monoclinic ordered Hf$_{0.5}$Zr$_{0.5}$Se$_{2}$ (No. 12); GGA-PBE; calculated smallest direct gap 0.166 eV